Simulation summary

compound	space group	case	method	remark	result
α-cristobalite SiO2(101) with 4.9 single silanols per nm²	-	O atom (in Cl3GaHHfO2; bonded to Ga and Hf) of the adsorbed product of the step Ga-O-H* + HfCl4 → Ga-O-HfCl3* + HCl (earlier: GaMe3 binds at O-H and loses Me as CH4, then H2O replaces the grafted group's Me with OH, releasing CH4 (twice)), coverage 0.61 per nm²	PBEsol ΔSCF on r2SCAN+rVV10 geometries	its lab check passed, but had no case like this; the product may have lower forms	binding energy Eb of the oxygen 1s level with respect to the vacuum level of the surface without adsorbates (calibrated to one measured line) 536.62 eV; O 1s chemical shift referenced to the substrate's own O 1s line -1.33 eV
gaseous WO2	-	name: tungsten dioxide	ωB97M-V//ωB97X-D3(BJ)	spin-contaminated	singlet–triplet electronic energy gap (ET − ES) 0.24 eV
TiCl4* + AlH3* → AlH3Cl* + TiCl3* step on the (110) surface of Al3Ti with Al termination	-	-	harmonic transition-state theory on rev-vdW-DF2	this method missed its lab check on barriers	log10 of the forward reaction rate per site in s⁻¹ at unit coverages and 200 °C 6.2; log10 of the forward reaction rate per site in s⁻¹ at unit coverages and 300 °C 7.3; log10 of the forward reaction rate per site in s⁻¹ at unit coverages and 400 °C 8.0; log10 kb (s⁻¹ per site, unit coverages) at 300 °C 8.4
bixbyite In2O3(111) after fluorination to 3.4 bridging F atoms per nm²	-	etch step HBr(g) → Br (on 3 In) + H (on 1 O) (HBr splitting its H-Br bond, starting over In and O), cell area 1.78 nm²	r2SCAN+rVV10	-	ΔE_ZPE for forming the product from the separated reactants 0.16 eV
C2H6_ads on iridium (111)	-	-	rev-vdW-DF2	-	ΔZPE of adsorption -0.01 eV; adsorbate net charge from Bader charge analysis 0.01 e; ΔWF on adsorption, 1.03 nm² per adsorbate -0.33 eV; ω_max of the adsorbate (harmonic) 3014 cm-1
one Cd atom on free-standing pristine monolayer 1T-PtSe2	-	where it lands, in a periodic sheet of 48 atoms	HSE06+rVV10 on r2SCAN+rVV10 geometries	-	energy of the highest occupied state referenced to the atom-side vacuum level -5.36 eV; LUMO energy relative to the vacuum level on the atom's side -3.91 eV
gaseous Ru(OMe)	-	name: methoxoruthenium	PBE0-D3(BJ)//ωB97X-D3(BJ)	not checked against measurements; a ground state's spin is unsure	EA (adiabatic) 0.88 eV; VDE (anion) 1.01 eV
gaseous AlCl2Br	-	name: bromodichloroaluminium	PBE0-D3(BJ)//ωB97X-D3(BJ)	-	ionisation energy (vertical) 10.97 eV; adiabatic ionisation energy 10.71 eV
gaseous InCl2(AsH3)	-	name: (arsine)dichloroindium	ωB97X-D3(BJ)	-	In–Cl distance (center to ligand) 2.370 Å; R_In–As 2.792 Å; smallest angle between In–As and In–Cl bonds at the same In atom 88 deg; maximum bond angle θ(As-In-Cl) 89 deg; chlorine–indium–chlorine angle 114 deg
amorphous ternary oxide containing indium and zinc in a mole ratio of 5 to 1	-	In atom (bonded to 5 O; 3.72 Å from the defect) at an O vacancy (charge +2; the missing O was bonded to 1 In and 2 Zn; nearest metals In at 2.4 Å, Zn at 2.4 Å, Zn at 2.7 Å, In at 3.6 Å and In at 3.7 Å)	LAK on r2SCAN geometries	such values missed their lab check, which had only other elements; a learned potential made the glass	QCC C_Q for In-115 225 MHz
monoclinic WO3	P2_1/c	boron interstitial defect (B_i)	DD-RSH-CAM	a lower state may be missing; a less sure level; not converged with the cell's size; this method missed its lab check on levels	zero-phonon line for hole capture in charge state +2 2.64 eV; reorganization energy for hole capture by the q = +2 defect 0.47 eV; vertical emission energy for radiative hole capture by the +2 state 2.17 eV; PL FWHM (300 K, hole capture, initial charge +2) 0.49 eV
vacant Al site on the Al-terminated (100) facet of ScAl (structure type CsCl)	-	bulk-truncated surface, most stable termination	PBEsol	the same calculation in r2SCAN missed its lab check on pure metals' adatoms	diffusion barrier Em 1.22 eV; Ea of diffusion, formation energy included, stoichiometric crystal at 300 °C 1.83 eV
gaseous SiBr3N(CH3)2	-	10 Pa in 100 Pa of N2	unimolecular rate theory on PBE0-D3(BJ)	the same calculation in ωB97M-V missed its lab check on main-group rates	log10 of the upper limit to the total single-step unimolecular decomposition rate in s⁻¹ at 100 °C -28.9; log10 of the upper limit to the total single-step unimolecular decomposition rate in s⁻¹ at 200 °C -19.2; log10 of the upper limit to the total single-step unimolecular decomposition rate in s⁻¹ at 300 °C -12.4; log10 of the upper limit to the total single-step unimolecular decomposition rate in s⁻¹ at 400 °C -7.7; T(k_tot,upper = 0.01 s⁻¹) for one-step unimolecular decomposition 580 °C
Ru(CH2C(CH)CH2)(CO)3 adsorbate on the Al-terminated RuAl(100) slab	-	-	rev-vdW-DF2	-	adsorbate net charge from Bader charge analysis -2.71 e; ΔWF on adsorption, 1.61 nm² per adsorbate 0.82 eV; ω_max of the adsorbate (harmonic) 3071 cm-1
one Ag atom filling a single Co vacancy 3.0 Å beneath the Co/Si-terminated (100) facet of CoSi	-	-	rev-vdW-DF2	this method missed its lab check on pure metals	E_seg (vs. equivalent site 4.3 Å deep, negative when this site is preferred) -0.28 eV
bare wurtzite ZnO(10-10)	-	ordered monolayer of the thiol C12H26S (R-SH → RS* + H*, R = dodecyl, H* on a surface anion), 2.98 molecules/nm², 1 per cell	optB88-vdW on rev-vdW-DF2 geometries	not checked against measurements	reaction energy per molecule relative to the uncoated surface and gas-phase molecules (negative = favorable) -3.27 eV